{"formula": "Nb2Ru5SnB2", "sg": "P4/mbm", "xc": "DFT (r2SCAN)", "formation energy [eV/atom]": -0.5}